When the (20-1) surface of Sn4Se3S2 (C2/m) (ending in S over Sn and, on the other side, ending in Sn over Se) is calculated with r2SCAN+rVV10, the mean surface energy γ is 0.27 J m-2 and the mean surface stress (fxx + fyy)/2 (tension positive) is 0.5 N/m.